Calculated properties

crystal  space group  method  result
monoclinic Ga5Zn2Ti5  C2/m, no. 12  r2SCAN  ΔHf -0.41 eV atom⁻¹
rhombohedral SnNp3K2S8  R3m, no. 160  r2SCAN+rVV10  ΔHf -1.52 eV atom⁻¹
V7Ir  I4/mmm  r2SCAN  ΔHf -0.31 eV atom⁻¹
orthorhombic GaLaSe2  Pmc21, no. 26  HSE06  theoretical band-gap energy 0.97 eV